| crystal | symmetry | system | functional | mean transverse strain ε$_{trans}$ [%] |
|---|---|---|---|---|
| Cu$_3$LaPt$_2$ | P6/mmm | uniaxial strain ε = -0.8% along [1$\bar{1}$00] | r²SCAN | 0.265 |